{"formula": "ZnRhF6", "sg": "R-3", "xc": "r2SCAN", "net spin moment [μ_B/atom]": 0.12}
{"formula": "Sn2CrMoS8", "sg": "P3m1", "xc": "rVV10", "remark": "not the ground state; doubtful: differences from other cells or methods may come from unequal k-meshes, smearings or other settings; without LO-TO splitting", "highest-frequency Γ mode without LO–TO splitting [cm^-1]": 388}